zincblende Si₀.₅Ge₀.₅; Tersoff (force field); volume 21.3 Å³/atom